Calculated properties

hafnium nitride (Fm-3m), silicon diffusion by exchange with a vacancy, on N's site, paired with a vacancy of N, rich limits set by the pure elements or spontaneous vacancies, ignoring other compounds by RPBE on r2SCAN geometries (remark: the same calculation in r2SCAN missed its lab check; diffusion in real samples may be far faster) → activation energy of diffusion with equilibrium vacancies (Hf-rich) 3.19 eV, activation energy of diffusion with equilibrium vacancies (N-rich) 3.95 eV
nickel monoaluminide (Pm-3m), platinum diffusion by exchange with a vacancy, on Ni's site, paired with a vacancy of Ni, rich limits set by the pure elements or spontaneous vacancies, ignoring other compounds by PBEsol on r2SCAN geometries (remark: the same calculation in r2SCAN missed its lab check; diffusion in real samples may be far faster) → activation energy of diffusion with equilibrium vacancies (Ni-rich) 3.95 eV, activation energy of diffusion with equilibrium vacancies (Al-rich) 2.83 eV